Compound, Space group, Case, Theory, Remark, Result
elementary step Al(C₂H₅)F₂* + * → Al(C₂H₅)F* + F* on RuAl(100) with Al termination, -, -, harmonic transition-state theory on RPBE//rev-vdW-DF2, -, "log10 k_fwd (s⁻¹) at 200 °C 3.3; log10 k_fwd (s⁻¹) at 300 °C 5.1; log10 k_fwd (s⁻¹) at 400 °C 6.3; common logarithm of the rate constant of the back reaction in s⁻¹ per site, at 300 °C and unit coverages 10.0; log10 of the reactive uptake coefficient per gas-surface collision at T = 300 °C 0.0"
Se adatom on a freestanding 2H-MoSe₂ monolayer, -, -, r2SCAN+rVV10, -, preferred charge state when the Fermi level lies at the middle of the band gap 0.00 e
a-InZnO (In:Zn = 2:1), -, "In atom (neighbours O at 2.08, 2.09 and 2.10 Å; nearest metal Zn at 3.19 Å; 1.75 Å from the defect) with the most spin in its sphere at an O vacancy (charge +1; the missing O was bonded to 4 In; nearest metals In at 1.7 Å, In at 2.4 Å, In at 2.5 Å, In at 2.8 Å and Zn at 3.6 Å)", HSE06 on r2SCAN geometries, not checked against measurements; a learned potential made the glass; it may ionize in a larger cell; this method's Ga and In couplings were 30 to 70% too small in two measured radicals; the isotropic part lacks core polarization; this form is never the stable one in HSE06, A_iso(¹¹⁵In) 3912 MHz; ¹¹⁵In A-tensor principal value (smallest by absolute value) 3823 MHz; principal value of A(¹¹⁵In) with the second-largest magnitude 3826 MHz; principal hyperfine parameter Aii of ¹¹⁵In (largest in magnitude) 4088 MHz
"loss of one Cl atom from adsorbed SiClCH₂CHCH₂ to the Ni/Si-terminated NiSi(111) surface, leaving SiCH₂CHCH₂* and Cl*", -, -, rev-vdW-DF2, not checked against measurements; the surface itself rearranges; a pose that displaces a surface atom is lower, "reaction energy relative to isolated adsorbed species, without coadsorbate interactions -0.22 eV"
cubic CoSi₂, Fm-3m, "Cu diffusion by exchange with a vacancy, Si-site substitutional–vacancy pair, vacancy also on the Si site", r2SCAN, not checked against measurements; a structure wasn't relaxed in its final electronic state; activation energies built on it missed their lab check, "migration barrier in all three dimensions 1.38 eV; highest transition-state energy among the impurity hops, referenced to the ground-state impurity–vacancy complex 1.38 eV"
the gas-phase dissociative ionization e⁻ + AlMe(NEtMe) → Al(NEtMe)⁺ + CH3 + 2 e⁻, -, -, CCSD(T)//ωB97X-D3(BJ), not checked against measurements, thermochemical onset at 0 K 9.46 eV
acetylacetone (enol) adsorbed on α-cristobalite SiO2(101) with 4.9 single silanols per nm², -, "coverage 0.61 per nm², intact", r2SCAN+rVV10, this method missed its lab check, "adsorption energy, defined as E(adsorbate/surface) − E(surface) − E(free adsorbate) -1.01 eV"
the reaction chain-C6* → CCCCC* + C* on Al/Co-terminated CoAl(110), -, chain-C6: a chain of bare carbon atoms, optB88-vdW//rev-vdW-DF2, the same calculation in rev-vdW-DF2 missed its lab check, activation barrier relative to the adsorbed reactant 1.47 eV
pristine Cu(111), -, "reaction HfCp(NMe2)3 → C11H22HfN3* + H* (by C-H scission; HfCp(NMe2)3 = (cyclopentadienyl)tris(dimethylamido)hafnium) at a full inhibitor layer of ethanethiol (bound by EtSH → C2H5S* + ½ H2; 6.1 per nm²), less one molecule per cell,, lateral cell area: 1.48 nm²", rev-vdW-DF2//r2SCAN+rVV10, "not checked against measurements; a product has no bond to the surface, and might desorb; the inhibitors move aside, over an unknown barrier", ΔEr for forming the adsorbed products from the non-interacting reactants 0.40 eV
single Ru adatom on monolayer h-BN, -, -, transition-state theory on rev-vdW-DF2 with r2SCAN+rVV10's prefactor, the same calculation in r2SCAN+rVV10 missed its lab check on barriers, jump rate per path along the easiest diffusion direction at 25 °C 4.3e+06 s⁻¹; jump rate per path along the easiest diffusion direction at 100 °C 6.5e+07 s⁻¹; jump rate per path along the easiest diffusion direction at 250 °C 1.4e+09 s⁻¹; jump rate per path along the easiest diffusion direction at 400 °C 8e+09 s⁻¹
aqueous reaction H3PO4 + H8O13Si8 (SMILES O[Si]12O[SiH]3O[SiH]4O[SiH]5O[SiH](O3)O[SiH](O[SiH](O5)O[SiH](O4)O1)O2) → H11O17PSi8 (SMILES O=P(O)(O)O[Si]1(O)O[SiH]2O[SiH]3O[SiH](O)O[SiH]4O[SiH](O3)O[SiH](O2)O[SiH](O4)O1), -, "1 mol dm⁻³ in pure water, undissociated forms, no explicit solvent", ωB97M-V/SMD//B3LYP-D4, checked against only a few measurements, ΔG_rxn at 25 °C 27.2 kJ/mol; electronic reaction energy -25.5 kJ/mol
V single atom on defective free-standing 1H-WS₂ monolayer with a seven-atom vacancy (1 W + its 6 S neighbours), -, at the site where it adsorbs, r2SCAN+rVV10, -, "QTAIM charge of V 0.94 e; Hirshfeld atomic spin moment, V 2.35 Bohr magnetons; total magnetic moment 1 Bohr magnetons; r_min(V–W) 3.00 angstrom"
unimolecular decomposition of SiF₂Cl(g) to SiF₂(g) and Cl(g), -, -, B2GP-PLYP-D3(BJ)//ωB97X-D3(BJ), not checked against measurements, bond dissociation energy D_0 2.63 eV
iron cluster (n = 5) on a bare TiN(111) substrate with an titanium-terminated surface, -, "lowest-lying isomer found, unreacted with the support", r2SCAN+rVV10, this method missed its lab check; the slab's magnetism may be an artefact; its magnetic state differs between methods, energy released per atom when isolated adatoms aggregate into the cluster (positive if exothermic) 0.39 eV; ΔE for detaching one adatom to infinite separation on the surface 0.56 eV; energy per atom above the bulk-metal reference 0.55 eV; binding energy per atom relative to free atoms (positive = bound) 4.33 eV; reaction energy for dissociation into adsorbed fragments of 3 and 2 atoms 0.74 eV
formation of Ru(CH₃C(O)CHC(CH₂)O)(acac)2* + H* from Ru(acac)3* on Ru(10-11), -, acac: acetylacetonate, rev-vdW-DF2, "the barrier may be far too high, as the path may not begin at the reactant's lowest pose", "stretched C-H bond length in the TS geometry (bond breaking) 1.46 angstrom; rigid-slab imaginary frequency at the first-order saddle point, given as a positive number 844 cm-1; net Bader charge of the adsorbate at the transition state -1.72 e; ΔE_ZPE‡ for the forward reaction -0.09 eV"
thin melt-quenched Si₃N₄ liner on bcc Mo(100), -, "layer coverage 48 nm⁻², mean over 2 configurations, surface supercell area 159 Å²", PBEsol + Boltzmann transport, the same calculation in r2SCAN missed its lab check; a learned potential made the layer; the bare face reconstructs in this cell, "1 − p, with p the Fuchs specularity parameter (0 for specular reflection) 0.765; surface-scattering contribution to the resistivity–thickness product per surface, thick-film limit 9.37 μΩ cm nm"
"atomic F adsorbed on θ-TaN(0001), with a full layer of NH in the places of the next N", -, coverage 1.12 per nm², rev-vdW-DF2, "an idealized termination; at best metastable, as a reacted form is lower in r2SCAN+rVV10; a bond of the surface opens", shortest F(adsorbate)-Ta(surface) bond length 1.94 angstrom
am-InGaZnO₄, -, "O atom (bonded to 1 In, 1 Ga and 1 Zn at 1.80 to 2.07 Å), melt-quench model no. 8, without defects", LAK on r2SCAN geometries, such values missed their lab check; a learned potential made the glass, ¹⁷O QCC (C_Q) 5.03 MHz
a 2-atom Ru cluster on monolayer WS2, -, lowest heaped or upright form, r2SCAN+rVV10, -, shortest Ru-Ru distance in the cluster 2.30 angstrom; shortest interatomic distance to S in the surface 2.28 angstrom; qB(cluster) 0.39 e; Hirshfeld-partitioned net spin moment on the supported cluster 5.0 Bohr magnetons; adhesion energy relative to the free cluster frozen in its supported geometry (positive = bound) 2.12 eV
a-InZnO (In:Zn = 1:3), -, "O atom (bonded to 1 In and 4 Zn; 2.91 Å from the defect) at an O vacancy holding one H (charge -1; as H on metal; the missing O was bonded to 1 In and 3 Zn; nearest metals Zn at 2.0 Å, Zn at 2.1 Å, Zn at 2.4 Å, In at 2.5 Å and Zn at 3.1 Å)", r2SCAN, "not checked against measurements; a learned potential made the glass; it may ionize in a larger cell; metals trap two of the electrons, and in HSE06 such forms are almost never as stable as charge +1; includes a lasting rearrangement of the glass; without the cell's charged background, about 0.2 eV higher per unit of positive charge; with the core hole its sign may differ", "O 1s BE shift (initial state only) vs. mean O BE of the defect-free film 0.69 eV; O 1s binding energy shift without final-state effects, relative to the same atom in the absence of the defect 0.36 eV"
an isolated pair of neutral Pd and Cd atoms, -, "lowest electronic state found, classical scattering by the repulsive part of the potential, by centre-of-mass energy", scalar-relativistic CCSD(T), not checked against measurements, diffusion cross-section Q⁽¹⁾ at E = 100 eV 5.28 Å²; diffusion cross-section Q⁽¹⁾ at E = 300 eV 3.38 Å²
reaction cyclo[CH2CH2CH2CH2CH]* → cyclo[CH2CH2CH2CHCH]* + H* on Si-terminated hexagonal MoSi2(10-11), -, -, r2SCAN+rVV10//rev-vdW-DF2, the same calculation in rev-vdW-DF2 missed its lab check, activation barrier relative to the adsorbed reactant 1.40 eV
the gas-phase reaction MoO2(NMe2)2 → MoO2(NMe2) + NMe2, -, -, a collision-limit estimate on ωB97M(2)//PBE0-D3(BJ), not checked against measurements, upper limit of log10 k∞ (k∞ in s⁻¹) at 200 °C -16.5; upper limit of log10 k∞ (k∞ in s⁻¹) at 300 °C -10.1; upper limit of log10 k∞ (k∞ in s⁻¹) at 400 °C -5.6
Al + Zn system (two neutral atoms in free space), -, most stable electronic state found within the spin-unrestricted approach, scalar-relativistic r2SCAN, -, number of unpaired electrons (nα − nβ) at r = 1.2 Å 3; number of unpaired electrons (nα − nβ) at r = 1.3 Å 3; number of unpaired electrons (nα − nβ) at r = 1.4 Å 3; number of unpaired electrons (nα − nβ) at r = 1.5 Å 3; number of unpaired electrons (nα − nβ) at r = 1.6 Å 1; number of unpaired electrons (nα − nβ) at r = 1.8 Å 1
"loss of one H atom from adsorbed SiHCl₂ to the Co/Si-terminated CoSi(100) surface, leaving SiCl₂* and H*", -, -, optB88-vdW//rev-vdW-DF2, not checked against measurements, "reaction energy relative to isolated adsorbed species, without coadsorbate interactions 0.25 eV"
threefold-coordinated Si atom (Si_3≡Si•) near the interface of HfO₂/SiO₂ on Si(001), -, "0.6 Å into the Si from interface 4, the lower (001) face of Si against SiO2, total charge 0, reaction: Si• + HF → Si-F + H", r2SCAN, "one path at one site in one model; the released atom ends up bonded, not free; not checked against measurements", reverse energy barrier 1.36 eV
an isolated pair of neutral Ti and Bi atoms, -, "lowest electronic state found, classical scattering by the repulsive part of the potential, by centre-of-mass energy", scalar-relativistic PBE0, not checked against measurements, diffusion cross-section Q⁽¹⁾ at E = 100 eV 5.06 Å²; diffusion cross-section Q⁽¹⁾ at E = 300 eV 3.09 Å²; diffusion cross-section Q⁽¹⁾ at E = 1000 eV 1.65 Å²; diffusion cross-section Q⁽¹⁾ at E = 3000 eV 0.877 Å²
t-ZrO₂:Gd (P42/nmc) with 6.25% Gd on the cation sublattice and 1.56% charge-compensating V_O on the O sublattice, -, "unstressed, disorder represented by a single Zr₃₀Gd₂O₆₃ quasirandom cell", LDA, the same calculation in r2SCAN+rVV10 missed its lab check, mean static dielectric constant at fixed strain 35.9; smallest principal component of the clamped static dielectric tensor 24.1; intermediate principal static κ at fixed strain 39.5; largest principal static dielectric constant at fixed strain 44.3
"vacancy-compensated Mg-doped Pca2₁ ZrO₂, Mg on 9.38% of cation sites and vacancies on 4.69% of O sites", -, "σ = 0, Zr₂₉Mg₃O₆₁ SQS (one configuration), homogeneous P reversal through P4_2/nmc", PBEsol, not checked against measurements; a more distorted form of the stress-free polar phase is lower, "energy of the polarization-reversed state with respect to the starting state, for a fixed dopant arrangement 13.0 meV per formula unit; spontaneous polarisation along c, taken as half the switched charge 41.0 μC cm⁻²"
gas-phase reaction AlMe2Cl(NH2Me) → AlMe2Cl + MeNH2, -, -, r2SCAN-D4//PBE0-D3(BJ), this method missed its lab check, enthalpy of bond dissociation at 298 K 130.1 kJ/mol
hexagonal CSi, P6₃mc, "sodium interstitial at the 30-degree Si-core basal-plane Shockley partial, 4H polytype, Burgers vector 1/3⟨1-100⟩, line along ⟨11-20⟩, glide plane (0001), core structure: glide set, with its core atoms paired along the line, one defect per 12.3 Å of line", dielectric-dependent r2SCAN hybrid on r2SCAN geometries, the same calculation in r2SCAN missed its lab check in Si, "defect–dislocation interaction energy at defect charge q = +1, with attraction counted as positive 2.63 eV"
reaction Al(CH3CH(CH2)CH3)2(CH3)* → Al(CH3CH(CH2)CH3)(CH3)* + CH3CH(CH2)CH3* on Al-terminated Al3Ta(110), -, -, harmonic transition-state theory on r2SCAN+rVV10//rev-vdW-DF2, the same calculation in rev-vdW-DF2 missed its lab check on barriers; the saddle has no imaginary mode on a rigid slab; the path may not begin at the reactant's pose, "common logarithm of the rate constant of the back reaction in s⁻¹ per site, at 300 °C and unit coverages 10.5; log10 of the reactive uptake coefficient per gas-surface collision at T = 300 °C 0.0"